{"compound": "Sn3TiS7Se", "space_group": "Pm", "system": "two-dimensional structure, 2 layers thick", "method": "TM", "remark": "doubtful", "EA [eV]": 5.81}
{"compound": "NbVO4", "space_group": "C2/c", "system": "(110) facet, 8.8 Å slab", "method": "HSE", "average nearest-neighbor distance [Å]": 1.913, "z_max − z_min of the slab's atomic positions [Å]": 8.300, "closest atom–atom distance [Å]": 1.857}
{"compound": "LaPt2SnP", "space_group": "P4/nmm", "system": "(110) surface, 6.7 Å film", "method": "HISS", "remark": "doubtful: it includes the strain energy of another functional's geometry", "surface energy σ [J/m²]": 1.06}
{"compound": "CaBi2S4", "space_group": "R-3m", "system": "sheet, 2 layers", "method": "PBEsol+D3(BJ)", "E_vac − E_VBM [eV]": 6.24}